Calculated properties

[HSE06] ErTlTe2 (space group R-3m, no. 166) (remark: not the ground state; doubtful: the run may have ended in a false, metastable or unconverged electronic or spin state): magnetic moment = 0.70 μB/atom
[r2SCAN] In4HgSb4S (space group R3m, no. 160) (remark: without LO-TO splitting): highest zone-center phonon = 299 cm-1
[SevenNet-0 (machine-learned potential)] manganese copper nitride (Mn3CuN) (space group P-4m2, no. 115) (remark: doubtful): volume = 11.2 Å³/atom
[HSE06] SnPb2STeSe (space group Imm2, no. 44): lowest optical phonon at the zone centre (negative if imaginary) = -67.31 cm⁻¹
[PBEsol] RuIrGe (space group P-62m, no. 189): lowest optical phonon at the zone centre (negative if imaginary) = -80.26 cm⁻¹
[PBEsol on HSE06 bands + spin-orbit coupling] Hf2N2S (space group P-3m1, no. 164), pressurized to 8 GPa: electron mobility at 300 K (mean over directions) = 185.4 cm²/(V s), electron mobility at 300 K (in the basal plane) = 217.9 cm²/(V s), electron mobility at 300 K (along c) = 120.3 cm²/(V s), hole mobility at 300 K (mean over directions) = 210.3 cm²/(V s), hole mobility at 300 K (in the basal plane) = 187.4 cm²/(V s), hole mobility at 300 K (along c) = 256.2 cm²/(V s)
[optPBE-vdW] Be2Cd2SeTe3 (space group Fmm2): lowest optical phonon at the zone centre (negative if imaginary) = 58.78 cm⁻¹
[PBEsol] Ga2B2AsBi3 (space group C2, no. 5) (remark: without LO-TO splitting): highest zone-center phonon = 554 cm-1